{"formula": "monoclinic zirconium dioxide", "sg": "P2₁/c, #14", "case": "Mn_Zr center, net spin 1 μB at charge +2 and 2 μB at charge +1", "xc": "r²SCAN", "remark": "the spin is unsure; may be a broken-symmetry spin state; one charge would lose its carrier to a band; such values missed their lab check", "energy of the effective phonon mode at charge +2, 1D configuration coordinate for the +2/+1 transition [meV]": 29, "E(q = +1, Req of q = +2) − E(q = +1, Req of q = +1) [eV]": 0.68, "Huang-Rhys parameter for charge state +1, from the relaxed geometry of charge state +2": 15, "energy of the effective phonon mode at charge +1, 1D configuration coordinate for the +2/+1 transition [meV]": 34, "PL FWHM (0 K, electron capture, initial charge +2) [eV]": 0.44}